Computed values

AuMn$_5$Pd$_4$ (space group P4/mmm) was studied in r2SCAN, where its heat of formation equals -0.5 eV atom⁻¹. ScSn$_6$V$_6$ (space group P6/mmm) was studied in r2SCAN, where its heat of formation equals -0.2 eV atom⁻¹. Within r2SCAN, Pd$_5$Sb$_2$ (space group P6$_3$cm) is found to have a heat of formation of -0.4 eV atom⁻¹. Within r2SCAN, Ga$_4$PtRu$_2$ (space group I4/mmm) is found to have a heat of formation of -0.4 eV atom⁻¹. Cl$_6$Ga$_2$Np (space group P4$_2$/mnm) was studied in r²SCAN+U, where its heat of formation equals -1.5 eV atom⁻¹. Within r2SCAN, Au$_2$O$_{16}$S$_4$Zn (space group Fdd2) is found to have a heat of formation of -1.1 eV atom⁻¹. Within r2SCAN, CuLaY (space group I4mm) is found to have a heat of formation of -0.1 eV atom⁻¹. Within r2SCAN, Nb$_3$O$_{10}$Sr$_4$ (space group I4/mmm) is found to have a heat of formation of -3.1 eV atom⁻¹. Within r²SCAN+rVV10, C$_6$H$_8$ClNO$_3$ (space group P2$_1$/c) is found to have a heat of formation of -0.5 eV atom⁻¹. Within r2SCAN, Na$_4$O$_4$Sn (space group Cmcm) is found to have a heat of formation of -1.7 eV atom⁻¹. Within r²SCAN+U, CdF$_5$Fe (space group C2/c) is found to have a heat of formation of -2.5 eV atom⁻¹. Ba$_2$Bi$_5$Ga (space group I4mm) was studied in r²SCAN+rVV10, where its heat of formation equals -0.5 eV atom⁻¹. Within r2SCAN, SrPb2NpO8 (space group Cmmm) is found to have a heat of formation of -2.0 eV atom⁻¹. Ru7IrO16 (space group Immm) was studied in r2SCAN, where its heat of formation equals -1.2 eV atom⁻¹. Within r²SCAN+U, Zn2Fe(PO4)2 (space group P-1) is found to have a heat of formation of -2.2 eV atom⁻¹. Sn2MoO6 (space group P321) was studied in r²SCAN+U, where its heat of formation equals -1.9 eV atom⁻¹.